r2SCAN meta-GGA run on O12Tc3W (Im-3m) finished: volume = 13.2 Å³ per atom
r²SCAN+U run on CuFe4O8Zn (F-43m) finished: magnetic moment = 0.00 μB per atom; vs observed: Cu0.5Zn0.5Fe2O4 (alloy, Fd-3m): saturation moment per atom = 0.671 μB
r²SCAN+U+rVV10 run on Bi2CoCuO6 (C2/m) finished: density = 8.02 g/cm³, energy above competing phases = 40 meV/atom
r2SCAN meta-GGA run on ordered Hf0.5Zr1.5C (Pmn21) finished: density = 7.75 g/cm³, energy above competing phases = 60 meV/atom, cohesive energy = 7.14 eV/atom, states at Fermi level = 0.68 per eV per atom
r²SCAN+rVV10 run on Co3MnSc2 (11-22) surface (P63/mmc) finished: work function = 3.76 eV
r²SCAN+rVV10 run on As3Au3CuNb (Cm) finished: magnetic moment = 0.00 μB per atom
r2SCAN meta-GGA run on Ge4Sm2Zr3 (P21/c) finished: formation energy = -0.98 eV per atom
r2SCAN meta-GGA run on CoGd (P63/mmc) finished: lead of the best altermagnetic order over the best other = -184.6 meV per magnetic atom
r2SCAN meta-GGA run on As4CsSr4Y (Cm), no spin finished: calculated band gap = 1.85 eV
the RPA on the bulk modulus (on r²SCAN's orbitals) run on Si3Tc2Zn (C2) finished: bulk modulus by the RPA = 207 GPa
r2SCAN meta-GGA run on TbInSiO5 (P212121) finished: volume = 13.1 Å³ per atom
r2SCAN meta-GGA run on SrScO2 (P4/mmm) finished: density = 4.47 g/cm³, energy above competing phases = 115 meV/atom, cohesive energy = 5.95 eV/atom, states at Fermi level = 0.14 per eV per atom
r²SCAN+rVV10 run on ISV (C2/m) (remark: the magnetic order is undecided) finished: magnetic moment = 0.67 μB per atom
r²SCAN+U run on O5V4 (P41) finished: calculated least direct gap = 0.34 eV
r2SCAN meta-GGA run on B2CO (P-4m2) finished: bulk modulus = 302 GPa
r²SCAN+U run on Fe5KO8 (P4332) finished: bulk modulus = 176 GPa